| Crystal | System | Theory | Remark | C_Q(⁹¹Zr) [MHz] |
|---|---|---|---|---|
| baddeleyite (O₂Zr) | pair made of carbon replacing oxygen and a vacancy on the oxygen sublattice (CO–VO), charge -1, spin 1/2, on the O site with 4 Zr at a mean 2.21 Å and the O site with 3 Zr at a mean 2.09 Å, about C1 symmetry, nucleus: Zr with 7 O at 2.06 to 2.28 Å, 3.39 Å from the atom with the most spin | DD-PBE0 on HSE06 geometries | not checked against measurements | -24.7 |